Computed values

Q: What does DFT-r2SCAN give for S at the Σ5 (310)[001] symmetric tilt grain boundary in bcc W (most stable interstitial site, one solute atom per 0.79 nm²) (remark: this method missed its lab check)?
A: The E_seg vs. substitutional solute in bulk W (E_seg < 0: segregation favored) is -3.02 eV.

Q: What does r²SCAN on rescaled PBEsol geometries give for an isolated [2-1-10] nanowire with a diameter of 1.52 nm, made of cobalt (space group P63/mmc) (longitudinal transport at 300 K, 43 atoms per period) (remark: not checked against measurements; a lower magnetic state may have been missed)?
A: The ballistic-limit conductance (chemical potential shift Δμ = -0.2 eV) is 24.7 G₀, the ballistic-limit conductance (chemical potential shift Δμ = -0.1 eV) is 26.2 G₀, the ballistic-limit conductance (chemical potential shift Δμ = +0.1 eV) is 28.1 G₀ and the ballistic-limit conductance (chemical potential shift Δμ = +0.2 eV) is 29.4 G₀.

Task: estimate the rev-vdW-DF2 result for the band of the Mo-Cl stretch of Cl bonded to Mo (one mode per cell) at the reacting site after the step MoO2Cl2 → MoO2Cl* + Cl* on bare (111)-oriented Cu (cell area 0.9 nm²) (remark: not checked against measurements; the product may have lower forms).
Answer: IIR per cell (E ⊥ surface) 28 km/mol

Q: What does DFT-r2SCAN give for Si substituting for In neighboring the O vacancy in bixbyite indium(III) oxide (space group Ia-3) (charge +3, C1 symmetry, atom: the defect's Si, with 4 O as neighbours)?
A: The largest wavenumber from the one-atom partial Hessian (rest of the lattice frozen) is 623 cm-1, the second-highest vibrational wavenumber from the single-atom partial Hessian (all other atoms frozen) is 597 cm-1 and the ν̃_E (softest axis, all other atoms fixed) is 511 cm-1.